Simulation summary

r²SCAN+rVV10 gives TaF5 adsorbed at the bare (101) facet of anatase-phase TiO2 (coverage 0.86 per nm², intact) a shortest adsorbate–surface F–Ti distance of 2.16 Å, a shortest adsorbate–surface Ta–O distance of 2.01 Å and a largest change in tantalum-fluorine bond length on adsorption of 0.173 Å.

vdW-DF2 gives MoF6 adsorbed on bare TiN(100) (coverage 0.86 per nm², intact) a shortest adsorbate–surface F–Ti distance of 2.02 Å.

r²SCAN+rVV10 gives HF adsorbate on a clean TiSi2(001) substrate (C54 phase) (coverage 0.64 per nm², intact) (remark: the thin slab distorts; the surface is metastable, as it has a lower form) a shortest adsorbate–surface F–Ti distance of 2.19 Å and a largest change in fluorine-hydrogen bond length on adsorption of 0.061 Å.